We ran ωB97M-V/SMD//B3LYP-D4 on the aqueous-phase Si–O bond cleavage of Si(NH2)3–OSiH3 (silicon oxynitride cluster) by HF alongside H3PO4 (3 more waters included explicitly, 1 mol dm⁻³ etchant with its components already associated, proceeds associatively) (remark: this method missed its lab check) and found that its ΔG_RC relative to isolated reactants (T = 25 °C) is -5.1 kJ mol⁻¹, its Gibbs energy of activation for TS1 measured from the separated reactants (Si-F formation and H transfer, 25 °C) is 2.5 kJ mol⁻¹, its Gibbs free energy of the first intermediate (adduct) relative to the separated reactants at 25 °C is -57.2 kJ mol⁻¹, its ΔG(separated reactants → TS2) at 25 °C (H transfer) is -56.9 kJ mol⁻¹, its ΔG(separated reactants → adduct Int2) at 25 °C is -81.9 kJ mol⁻¹ and its G(INT3, adduct) − G(separated reactants) at 25 °C is -52.8 kJ mol⁻¹.